Calculated properties

Within DFT-PBE, MgCdZn4O6 in R3 is found to have a mixing energy relative to MgZn₂O₃ and CdZn₂O₃ in the R3 structure of -1.793 meV atom⁻¹.